Computed values

At the DFT-r2SCAN level, Ba(ClO₄)₂ (barium perchlorate) (space group Fddd, #70) shows a C44 of 12.1 GPa, a C55 of 13.8 GPa and a C66 of 10.5 GPa. According to DFT-r2SCAN, Al₃Pt (space group P2₁/m, #11) has a real permittivity ε′ at 633 nm of -3.8 and an ε_2 at 633 nm of 24. At the DFT-r2SCAN level, Cs₂SiH₅F (space group I4mm, #107) shows a bulk modulus B_0 of 18 GPa. At the r2SCAN+U level, IrCo₂Sr₃O₉ (space group C2, #5) shows an average electron effective mass of 1.50 m₀.